Computed values

According to r2SCAN on HSE06 geometries, the complex formed by a Ti-on-Hf substitution and a Zr-on-Hf substitution in monoclinic hafnium dioxide (#14) (charge -2, spin 1, about C1 symmetry, nucleus: Ti with 7 O at 2.14 to 2.34 Å, part of the defect and with the most spin) (remark: transition-metal guests' couplings missed their lab check; the orbital term is left out, and may be large; in a test radical the isotropic part was over 25% off the all-electron value) has a ⁴⁷Ti anisotropic hyperfine coupling b (A∥ = a + 2b) of -2.83 MHz.

According to hybrid DFT (HSE06), Ti on La's site in hexagonal La2O3 (P-3m1) (charge 0, spin 1/2, about Cs symmetry, nucleus: Ti with 4 O at 1.91 to 2.03 Å, part of the defect and with the most spin) (remark: transition-metal guests' couplings missed their lab check; the orbital term is left out, and may be large) has a ⁴⁷Ti anisotropic hyperfine coupling b (A∥ = a + 2b) of 17.3 MHz.

At the DD-PBE0 on HSE06 geometries level, the complex formed by a Ga-on-Zr substitution and a Ti-on-Zr substitution in monoclinic zirconium oxide (charge 0, spin 1/2, about C1 symmetry, nucleus: Ti with 7 O at 1.85 to 2.48 Å, part of the defect, 1.96 Å from the atom with the most spin) (remark: transition-metal guests' couplings missed their lab check; a lower, rearranged state exists; the orbital term is left out, and may be large) shows a ⁴⁷Ti anisotropic hyperfine coupling b (A∥ = a + 2b) of 0.21 MHz.

According to r2SCAN on HSE06 geometries, a Ta-on-Ti substitution in rutile titania (#136) (charge 0, spin 1/2, about C2v symmetry, nucleus: Ti with 6 O at 1.92 to 2.00 Å, 3.56 Å from the atom with the most spin, mean of 2 alike) (remark: hardly checked against measurements for such a metal; the defect's images may have set the spin's place; the orbital term is left out, and may be large; in a test radical the isotropic part was over 25% off the all-electron value) has a ⁴⁷Ti anisotropic hyperfine coupling b (A∥ = a + 2b) of -0.39 MHz.

According to PBEsol on HSE06 geometries, the complex formed by a B-on-Mg substitution and a Ti-on-Mg substitution in magnesia (charge +1, spin 1, about C1 symmetry, nucleus: Ti with 6 O at 2.08 to 2.25 Å, part of the defect and with the most spin) (remark: transition-metal guests' couplings missed their lab check; the orbital term is left out, and may be large) has a ⁴⁷Ti anisotropic hyperfine coupling b (A∥ = a + 2b) of -6.74 MHz.